Computed values

Formula & Case & Method & Remark & Result \\
\hline
dissociation of adsorbed H$_{2}$ into 2 H adatoms on Mo(110) with CO preadsorbed at 12.5 nm⁻² & periodic surface cell of 1.12 square nanometres & rev-vdW-DF2 & not checked against measurements & surface reaction energy ΔE, each adsorbate in its own cell -0.95 eV \\
hydroxylated α-Al2O3(0001), with 15.3 bridging OH per nm² & reaction O-AlMe(OiPr)* + O → O-AlMe(OCMe2)* + OH (hydrogen abstraction by a radical; following O-H* + AlMe2(OiPr) → O-AlMe(OiPr)* + CH4; the grafted Al is bonded to one O and one OH of the surface), 1.37 nm² cell & r2SCAN+rVV10 & not checked against measurements; other bonds change too & reaction energy from separated reactants to separated products -0.65 eV \\
AlClF* → AlCl* + F* on the Al-terminated Ni$_{2}$Al$_{3}$(10$\bar{1}$1) surface & - & optB88-vdW//rev-vdW-DF2 & this method puts whole depositions too far uphill & surface reaction energy ΔE, each adsorbate in its own cell -0.29 eV \\
clean Ge(001)-2×1 & reaction GeH3C4H9(g) → GeH2C4H9* + H* (dissociative adsorption) at neighbouring atoms of two dimers in one row (bare Ge and bare Ge), 2.56 nm² cell & rev-vdW-DF2//r2SCAN+rVV10 & not checked against measurements; a state with two lone dangling bonds may have a lower, spin-polarized form & product energy referenced to the separated reactants -1.38 eV \\